Simulation summary

Ag$_{2}$GeS$_{2}$Te (010) surface (space group No. 44), 11.9 Å film | vdW-DF2 | VBM depth below vacuum: 5.35 eV
PtTe2, sheet | HSE06 | VBM depth below vacuum: 5.03 eV
TiCs$_{2}$F$_{6}$ (110) surface (space group No. 225), 12.7 Å film | optB88-vdW | VBM depth below vacuum: 8.31 eV
ScSiSe$_{3}$, atomically thin sheet | r2SCAN+D3(BJ) | VBM depth below vacuum: 6.49 eV
GaAgOS (001) surface (space group No. 14), 8.7 Å film | HSE06 | VBM depth below vacuum: 6.89 eV
InGaAl3Sb5 (space group R3m), (11-20) surface, 6.6 Å film | r2SCAN | VBM depth below vacuum: 5.02 eV
SnCdGe$_{2}$O$_{6}$ (001) surface (space group No. 15), 7.9 Å film | HSE06 | VBM depth below vacuum: 5.82 eV
AuCs$_{2}$Br$_{7}$ (100) surface (space group No. 139), 15.9 Å film | BLYP | VBM depth below vacuum: 5.75 eV
Ge3SSeTe (010) (space group Cm), film 7.9 angstroms in thickness | r2SCAN | VBM depth below vacuum: 4.95 eV
Mg$_{2}$SeTe (110) surface (space group No. 123), 17.1 Å film | HSEsol | VBM depth below vacuum: 5.64 eV
AlInSe$_{3}$ (space group No. 160), atomically thin sheet, 1 layer | LDA+SOC (remark: doubtful) | VBM depth below vacuum: 6.25 eV
HfLaSbO$_{6}$ (11$\bar{2}$0) surface (space group No. 149), 5.4 Å film | HSEsol | VBM depth below vacuum: 7.76 eV
ZnBeTe$_{2}$, (010) thin film, about 8 Å thick ({11-20} on the underlying hexagonal axes), with Se for the outermost Te | HISS | VBM depth below vacuum: 6.36 eV
AgSnCl3 (space group R-3), (0001) surface, 12.0 Å film | LAK | VBM depth below vacuum: 6.91 eV
PtFr$_{2}$I$_{6}$, (111) thin film, about 13 Å thick (on the ordered crystal's own axes), with Rb for the outermost Fr | HSE06 | VBM depth below vacuum: 6.15 eV
MgZn2SSe2 (space group Imm2), (010) surface, 10.0 Å film | PBEsol | VBM depth below vacuum: 5.83 eV
BiSrO$_{3}$, (11$\bar{2}$0) thin film, about 12 Å thick (on the ordered crystal's own axes), with Se for the outermost O | PBEsol | VBM depth below vacuum: 6.15 eV
CuRb$_{2}$Cl$_{2}$Br$_{2}$ (001) surface (space group No. 64), 3.6 Å film | LDA | VBM depth below vacuum: 6.00 eV
ScLuY$_{2}$O$_{6}$ (11$\bar{2}$0) surface (space group No. 187), 3.6 Å film | r2SCAN+D3(BJ)-ATM | VBM depth below vacuum: 5.53 eV
V$_{2}$BiYO$_{8}$ (100) surface (space group No. 119), 7.2 Å film | r2SCAN | VBM depth below vacuum: 7.49 eV
BeRb$_{4}$P$_{2}$, (11$\bar{2}$0) thin film, about 9 Å thick (on the ordered crystal's own axes), with Cd for the outermost Be | HSE06 | VBM depth below vacuum: 2.90 eV
IrLiCs$_{2}$Br$_{6}$ (11$\bar{2}$0) surface (space group No. 164), 11.2 Å film | HSE06 | VBM depth below vacuum: 6.09 eV
GeP (space group No. 164), atomically thin sheet, 3 layers | TASK | VBM depth below vacuum: 4.40 eV
TlRuF$_{6}$ (11$\bar{2}$0) surface (space group No. 166), 7.7 Å film | HSE06 | VBM depth below vacuum: 9.51 eV
SnPb$_{2}$STe$_{2}$ (11$\bar{2}$0) surface (space group No. 156), 8.8 Å film | r2SCAN | VBM depth below vacuum: 4.70 eV
BiSbSeTe2 (space group Cm), sheet, 1 layer | vdW-DF | VBM depth below vacuum: 5.11 eV
SnAg$_{2}$BeS$_{4}$ (100) surface (space group No. 121), 10.5 Å film | mBEEF | VBM depth below vacuum: 5.72 eV
BiBaLi (11$\bar{2}$0) surface (space group No. 194), 12.4 Å film | sX-LDA | VBM depth below vacuum: 3.51 eV
Bi$_{2}$Co$_{2}$TaSc (100) surface (space group No. 31), 8.6 Å film | HSE06 | VBM depth below vacuum: 4.36 eV
HgHI (space group P1), sheet, 2 layers | PBEsol+D3 | VBM depth below vacuum: 6.08 eV
Ag$_{2}$GeS$_{3}$ (010) surface (space group No. 9), 12.1 Å film | PBEsol | VBM depth below vacuum: 5.68 eV
In$_{2}$IrO$_{6}$ (001) surface (space group No. 136), 19.7 Å film | HSE06 | VBM depth below vacuum: 5.52 eV